DFT results

According to rev-vdW-DF2, MoO(CH2CHCH2)(a) → Mo(CH2CHCH2)(a) + O(a) on the Mo(111) facet has a Mo-O separation at the saddle point for the dissociating bond of 2.97 Å, an absolute value of the transition-state imaginary frequency, frozen slab of 132 cm-1, a Bader charge on the adsorbate in the transition state (net) of -1.34 e and a ZPE difference between transition state and initial state of 0.02 eV.
At the LAK on r2SCAN geometries level, an O atom (bonded to 3 Ga; to 2 Ga without the defect; 2.72 Å from the defect) at an O vacancy with one H 3.0 Å away (charge -1; as H on metal; the missing O was bonded to 3 Ga; the metals nearest to the vacant site are Ga at 1.5 Å, Ga at 1.8 Å, Ga at 2.3 Å, Ga at 3.2 Å and Ga at 3.5 Å) in Ga2O3 in the amorphous phase (remark: such values missed their lab check; a learned potential made the glass; metals trap two of the electrons) shows a ¹⁷O quadrupole coupling C_Q (eQV_zz/h) of 4.18 MHz.
According to r2SCAN+rVV10//rev-vdW-DF2, solid Os(C17H29)(CO)2H (C17H29 has SMILES CC(C)c1c[c-](C(C)C)c(C(C)C)c1C(C)C) (hypothetical molecular solid isotypic with the ruthenium analogue, ordered approximant of a disordered crystal, C2/c, Z(primitive) = 4) (remark: the same calculation in rev-vdW-DF2 missed its lab check on differences between like compounds) has an energy of sublimation in the static-lattice approximation of 127.6 kJ/mol and a molar sublimation enthalpy Δ_subH_m(298 K) of 123.0 kJ/mol.
At the PBEsol ΔSCF on r2SCAN+rVV10 geometries level, a C atom (in C4H10AlO; bonded to H, O and 2 C) of reacted AlMe2(OiPr) (split into C4H10AlO (on Cu and O) and CH3 (on O)) on bare Cu2O(111) (coverage 0.81 per nm²) (remark: its lab check passed, but had no case like this; another termination may be more stable; the surface is metastable, as it has a lower form; includes a rearrangement of the slab; other products may be lower) shows an E_B(C 1s) (adsorbate-free surface E_vac = 0, calibrated to one experimental line) of 291.79 eV.
According to PBEsol ΔSCF on r2SCAN+rVV10 geometries, an N atom (bonded to H and 2 C, and to Co of the surface) of intact adsorbed HNMe2 on pristine cobalt (0001) substrate (adsorbed at a surface density of 1.19 × 10¹⁴ per cm²) (remark: its lab check passed, but had no case like this) has a binding energy of the N 1s photoemission line (zero at the Fermi level, calibrated using one measured line) of 399.88 eV.
According to DFT (LDA), polar orthorhombic (Pca21) Hf0.5Zr0.5O2 with Sc on 6.25% of the cation sites and H on 3.12% of the anion sites (stress-free, one quasi-random Hf15Zr15Sc2O62H2 cell, lowest unconstrained path found for polarization reversal in 32 formula units) (remark: not checked against measurements) has an energy barrier for polarization reversal of 48.3 meV per formula unit.
At the r2SCAN on r2SCAN+rVV10 geometries level, the reaction In-O + H2 → In-H + H-O of one molecule with one In-O bond in amorphous InGaZnO4 (lowest found in a search over such bonds) (remark: barely checked against measurements; a learned potential made the glass; probably about 0.2 eV too low, to judge by coupled cluster on molecules; the search is unsure in glasses with a metal; reducing the cations instead may be far more favourable; includes a lasting rearrangement of the glass) shows a transition-state energy relative to the gas-phase molecule and pristine glass of 0.67 eV.
At the rev-vdW-DF2 level, the reaction Cu(acac)2* + H* → Cu(acac)* + Hacac* on Al-terminated θ-CuAl2(001) (Hacac: acetylacetone (enol), acac: acetylacetonate) shows a ZPE difference between transition state and initial state of -0.09 eV.
According to RPBE, an As_2O≡Ga• centre near the interface of Al2O3 on Ga-terminated GaAs(001) (0.5 Å into the GaAs from interface 2, the lower cation-terminated (001) face of GaAs against Al2O3, total charge 0, reaction: Ga• + HF → Ga-F + H) (remark: one path at one site in one model; not checked against measurements) has an energy of the separated products relative to the separated reactants of 0.87 eV.
At the HSE06 on r2SCAN geometries level, GaN (P63mc) with Al on 2.78% of the Ga sites (1.2×10²¹ cm⁻³) (periodic array of neutral dopants, at the undoped r2SCAN lattice, no spin-orbit coupling) (remark: not checked against measurements) shows a change in VBM energy due to doping, with the host atom cores as reference of -0.018 eV, an unfolded spectral weight of the valence band maximum of 99 %, an aluminum character of the valence band edge of 0.3 %, an energy shift of the bottom of the conduction band on doping, with the cores of the host atoms lined up of 0.024 eV, a spectral weight retained by the conduction band edge of 100 % and a projection of the CBM state onto Al of 0.5 %.
At the r2SCAN+rVV10 + SOC level, tantalum atom replacing selenium in a free-standing 2H-WSe2 monolayer (remark: such values missed their lab check) shows a (+/0) thermodynamic transition level above the valence band edge of 0.67 eV, a (+/0) thermodynamic transition level below the conduction band edge of 0.74 eV, an absolute (+1/0) transition level (vacuum level = 0) of -4.42 eV, a (0/−) thermodynamic transition level above the valence band edge of 1.43 eV, a (0/−) thermodynamic transition level below the conduction band edge of -0.02 eV and an absolute (0/-1) transition level (vacuum level = 0) of -3.66 eV.
According to transition-state theory with Eckart tunneling on ωB97M-V//ωB97X-D3(BJ), the gas-phase protolysis Nb(CH3)3Cl2 + N2H4 → Nb(NH2NH)(CH3)2Cl2 + CH4 (remark: this method missed its lab check on rates) has a log₁₀[k_∞(100 °C)/(cm³ molec⁻¹ s⁻¹)] of -18.1, a log₁₀[k_∞(200 °C)/(cm³ molec⁻¹ s⁻¹)] of -17.7, a log₁₀[k_∞(300 °C)/(cm³ molec⁻¹ s⁻¹)] of -17.3 and a log₁₀[k_∞(400 °C)/(cm³ molec⁻¹ s⁻¹)] of -16.9.
According to r2SCAN+rVV10, a top Al atom (originally bonded to 6 F) carrying 2 OiPr (the surface has 2 F fewer) on sixfold-coordinated site on the α-AlF3 (01-12) surface (1.92 nm² supercell) (remark: a state may be metastable) has a Bader charge of the Al atom of 2.64 e, a combined Bader charge of the ligands of -1.61 e, an outward movement of the Al atom of 0.05 Å, a shortest Al-surface bond distance, d_min of 1.86 Å and a number of remaining Al–surface bonds of 4.
At the DFT-HSE06 level, O interstitial near the amorphous HfO2/amorphous InGaZnO4 interface (3.2 Å into the amorphous HfO2 from interface 2, bonded to 1 Hf + 1 O at charge +2, bonded to 1 Ga + 2 In + 1 Zn at charge -2) (remark: one site in one model; the defect moves or rebonds away from this site; its depth differs with its charge) shows a total spin magnetic moment (q = -1) of 1 μ_B, a shortest bond length of the O atom, to Hf, charge state -1 of 2.011 Å, an IAO charge of the O atom, charge state -1 of -0.84 e and a largest atomic Hirshfeld spin population, on O, charge state -1 of 0.50 μ_B.
According to DFT-r2SCAN, an Au_Sn center in tetragonal rutile SnO2 (energetically preferred configuration in each charge state) (remark: not checked against measurements) has a relaxation volume in charge state 0 of 0.0 Å^3.
According to RPBE//rev-vdW-DF2, Ta(CH3O)(NH2)(a) + H(a) → Ta(NH2)(a) + CH3OH(a) on an ε-TaN(10-11) slab terminated by N atoms (remark: the saddle is only one stage's, and another may be higher; DFT didn't follow the whole path) has an activation energy relative to the separately adsorbed reactants of 3.04 eV.